First-principles data

1. delafossite AgInO2: DFT (PBEsol) enthalpy of formation -1.11 eV/atom
2. MgGe2 (P42/mnm): MGGAC near-Fermi-level density of states (DOS, window half-width ≈ 0.2 eV) 0.333 states/eV per atom
3. ordered Mg0.4Zn0.6S (I-4m2), on the lattice of Mg2Cd3S5: PBEsol+D3(BJ) computed band gap 2.06 eV
4. Ba2CoNiSb2 (P-6m2): DFT (PBEsol) bulk modulus 56 GPa